Calculated properties

amorphous InGaZnO4 with a low mass density of 5.53 g cm⁻³, In atom (bonded to 6 O at 2.14 to 2.33 Å), defect-free, quenched sample 8; r2SCAN with semicore states (remark: such values missed their lab check, which had only other elements; a learned potential made the glass); quadrupole coupling C_Q of ¹¹⁵In 131 MHz